[DFT-HSE06] Si2Ge3C3 (Cm) (remark: doubtful: it includes the strain energy of another functional's geometry): E_mix (ref. Si5C3 and Ge5C3, both I-42m) = 47.61 meV/atom